When Ru substituting for In in wurtzite InAs in P63mc (25% Ru) is calculated with r2SCAN meta-GGA, the calculated HOMO-LUMO energy gap ΔEHL is 0.000 eV.

We ran r2SCAN+D3(BJ) on an antimony atom occupying a sulfur lattice site (Sb_{S}) (site 2 of 3) in enargite-type copper thiophosphate (12.5% Sb doping) and found that its calculated HOMO-LUMO energy gap ΔEHL is 0.000 eV.

We ran rev-vdW-DF2 on rhombohedral arsenic (+2.4% biaxial strain in the (0001) plane) and found that its calculated HOMO-LUMO energy gap ΔEHL is 0.000 eV.

We ran rMS-RPBEl on an indium atom occupying a zinc lattice site (In_{Zn}) in stannite-type copper zinc silicon selenide (on 1 of 4 sublattice sites) and found that its calculated HOMO-LUMO energy gap ΔEHL is 0.000 eV.

We ran r2SCAN meta-GGA on a neutral indium antisite on the aluminum site (In_{Al}) (site 2 of 4) in In2Al2N3P in #6 (32 atoms/cell) and found that its calculated HOMO-LUMO energy gap ΔEHL is 0.000 eV.

When a phosphorus atom occupying a selenium lattice site (P_{Se}) in PbSnSSe in #11 (on 1 of 8 sublattice sites) is calculated with HSE06 hybrid DFT, the calculated HOMO-LUMO energy gap ΔEHL is 0.000 eV.

When an iron atom occupying a tin lattice site (Fe_{Sn}) in Ag2CdSnSSe3 in #8 (on 1 of 4 sublattice sites) is calculated with DFT (PBEsol), the calculated HOMO-LUMO energy gap ΔEHL is 0.000 eV.

When the neutral selenium self-interstitial (Se_{i}) in Hg3Zn5S5Se3 in #156 (48 atoms/cell) is calculated with DFT (PBEsol), the calculated HOMO-LUMO energy gap ΔEHL is 0.126 eV.

We ran HSE06 hybrid DFT on a gallium atom occupying a zinc lattice site (Ga_{Zn}) in Ba3Zn2P4 in #12 (on 1 of 8 sublattice sites) and found that its calculated HOMO-LUMO energy gap ΔEHL is 0.000 eV.

When a manganese atom occupying a scandium lattice site (Mn_{Sc}) in hexagonal delafossite ScCuO2 (on 1 of 8 sublattice sites) is calculated with DFT (PBEsol), the calculated HOMO-LUMO energy gap ΔEHL is 0.000 eV.

When an antimony atom occupying a cadmium lattice site (Sb_{Cd}) in CdB2GeO6 in #148 (on 1 of 4 sublattice sites) is calculated with HSE06 hybrid DFT, the calculated HOMO-LUMO energy gap ΔEHL is 0.000 eV.

When a barium atom occupying a cesium lattice site (Ba_{Cs}) in Cs2PdF4 in #123 (on 1 of 8 sublattice sites) is calculated with revPBE0, the calculated HOMO-LUMO energy gap ΔEHL is 0.000 eV, the net μ_spin per cell is 1 μ_B and the maximum atom-resolved spin moment is 0.216 μ_B.

When a neutral Ga vacancy (site 7 of 8) in Ga8Te4SeS3 in Pm (32-atom cell) is calculated with r2SCAN+D3(BJ), the calculated HOMO-LUMO energy gap ΔEHL is 0.000 eV.

We ran DD-RSH-CAM on Zn substituting for In in InNbO4 in P2/c (1 in 4) and found that its calculated HOMO-LUMO energy gap ΔEHL is 0.000 eV, its net μ_spin per cell is 1 μ_B and its maximum atom-resolved spin moment is 0.398 μ_B.

We ran HSEsol on Na2AuSn3 in #194 and found that its calculated HOMO-LUMO energy gap ΔEHL is 0.000 eV.

We ran r2SCAN meta-GGA on Ga8P2As3Sb3 in #156 and found that its calculated HOMO-LUMO energy gap ΔEHL is 0.000 eV.

We ran r2SCAN+D4 on a gallium atom occupying a cadmium lattice site (Ga_{Cd}) (site 1 of 5) in Cd5ZnS5Te in #156 (on 1 of 20 sublattice sites) (remark: doubtful: the moment doesn't fit the electron count, so bands are partly filled on this k-mesh) and found that its calculated HOMO-LUMO energy gap ΔEHL is 0.000 eV.

When Pt substituting for Fe in LiLa2FeO6 in R-3 (1 in 4) is calculated with r2SCAN0 (remark: not the ground state), the calculated HOMO-LUMO energy gap ΔEHL is 2.111 eV, the net μ_spin per cell is 10 μ_B and the maximum atom-resolved spin moment is 2.854 μ_B.

We ran r2SCAN+D3(BJ)-ATM on a neutral arsenic vacancy (V_{As}) in Ba4Au2AsP in #10 (32 atoms/cell) and found that its calculated HOMO-LUMO energy gap ΔEHL is 0.000 eV.

When Co substituting for Rh in InRhF6 in R-3 (1 in 4) is calculated with B1WC, the calculated HOMO-LUMO energy gap ΔEHL is 0.967 eV, the net μ_spin per cell is 4 μ_B and the maximum atom-resolved spin moment is 3.255 μ_B.

We ran GW (G₀W₀@r2SCAN) on a neutral molybdenum vacancy (V_{Mo}) in YMoN3 in #40 (30 atoms/cell) and found that its calculated HOMO-LUMO energy gap ΔEHL is 1.148 eV.

When a phosphorus atom occupying an oxygen lattice site (P_{O}) in H4CdCN2OCl2 in #2 (on 1 of 4 sublattice sites) is calculated with HSE06+D3(BJ), the calculated HOMO-LUMO energy gap ΔEHL is 2.206 eV, the net μ_spin per cell is 1 μ_B and the maximum atom-resolved spin moment is 0.372 μ_B.

When a neutral indium vacancy (V_{In}) (site 1 of 3) in In5GaSb6 in #1 (36 atoms/cell) is calculated with DFT-LDA, the calculated HOMO-LUMO energy gap ΔEHL is 0.000 eV.

We ran HSE06 hybrid DFT on Cu2CdGeSe4 in Pc and found that its calculated HOMO-LUMO energy gap ΔEHL is 0.914 eV.